DFT results

r2SCAN + one-dimensional multiphonon theory with HSE06 coupling predicts that the Re_Ga defect in wurtzite gallium nitride [P6₃mc] (total magnetic moment 1 μB for q = +3 and 2 μB for q = +2) (remark: other routes probably dominate; the repulsion is overstated; such values missed their lab check badly, and real capture can be far faster) has a hole capture cross section by direct multiphonon emission at room temperature for the defect in charge state +2 of 2.6e-24 cm².
DD-r2SCAN + one-dimensional multiphonon theory with HSE06 coupling predicts that Hg on Hf's site in monoclinic HfO2 [P21/c] (net spin 1 μB at charge -3 and 0 μB at charge -4, in a metastable form at charge -4) (remark: one charge is never the lowest (negative U); one vibration describes it poorly; the repulsion is overstated; such values missed their lab check badly, and real capture can be far faster) has a direct multiphonon electron capture cross-section at room temperature, charge state -3 of 1e-21 cm².
HISS + one-dimensional multiphonon theory with HSE06 coupling predicts that interstitial Au in β-Si3N4 [P63/m] (net spin 0 μB at charge +1 and 1 μB at charge 0) (remark: other routes probably dominate; such values missed their lab check badly, and real capture can be far faster) has a direct multiphonon electron capture cross-section at room temperature, charge state +1 of 1e-19 cm².